Calculated properties

MgAu3Al2 (P4/mmm, No. 123)
functional: r2SCAN
theoretical band gap with spin-orbit coupling: 0.00 eV

InGa3Sn3 (R-3, No. 148)
functional: r2SCAN
theoretical band gap with spin-orbit coupling: 0.00 eV